Simulation summary

DFT-PBEsol gives orthorhombic Si2CN4 [Aea2, orthorhombic] (-0.5% biaxial strain in the (001) plane) (remark: without LO-TO splitting) a highest phonon wavenumber at q = 0 (without LO–TO splitting) of 2323 cm⁻¹.
LDA (VWN) predicts that monoclinic Cu2CaSiS3Se [Cm, monoclinic] has a calculated minimum vertical band gap of 1.642 eV.
r2SCAN+D3(BJ) predicts that hexagonal RbScPH [P63mc, hexagonal] has an electron effective mass of 1.62 m₀.
r2SCAN+SOC gives rhombohedral Y3N [R-3c, rhombohedral] a DOS near EF (about ±0.2 eV) of 1.081 states/eV per atom.
DFT-r2SCAN predicts that tetragonal NaAgGa2Te4 [I-4, tetragonal] (-2.25% biaxial strain in the (001) plane) has an E_strain of 3.208 meV per atom and a mean biaxial stress (tension positive) of -0.724 GPa.
DFT-r2SCAN gives orthorhombic Ta3W4Mo [Pmm2, orthorhombic] a length of lattice vector a of 5.132 Å, a lattice constant b of 5.158 Å, a lattice parameter c of 5.096 Å, a theoretical density of 16.92 g cm⁻³ and an average nearest-neighbor distance of 2.625 Å.
BEEF-vdW gives SnGe6C [Cm] a ΔHf of 0.31 eV/atom.
DFT (LDA) predicts that body-centered cubic sulphur hexafluoride has a lowest zone-center optical phonon frequency (negative if imaginary) of 17.97 cm⁻¹.